Calculated properties

[PBEsol with the coupling to phonons] TiSeS (P-3m1): linear specific heat coefficient = 2.43 mJ/(mol K²)